Calculated properties

(001)-oriented WMg₃N₃ surface (Cmcm, orthorhombic), thickness t = 4.4 Å by vdW-DF3-opt2 (remark: doubtful: it includes the strain energy of another functional's geometry) → surface energy 1.12 J/m2
Hf2WGa2 (P4/mbm), (100) surface, 6.9 Å film by DFT-PBEsol → surface energy 2.39 J/m2